Calculated properties

crystal, space group, method, remark, result, measured
cubic KTaO₃, -, DFT-HSE06, -, computed electronic band gap 3.58 eV, band gap = 3.6 eV (perovskite)
CaWO4, P2/c, DFT-HSE06, doubtful: it includes the strain energy of another functional's geometry, energy per atom referenced to the I41/a structure 18.09 meV/atom, -
BaPtGaSn₂, I4mm, DFT-HSE06, -, volume 25.2 A^3/atom, -
Li₄Zr₂Se₃S₃, Cm, DFT-PBEsol, -, reciprocal of the direction-averaged inverse hole effective mass 0.597 m₀, -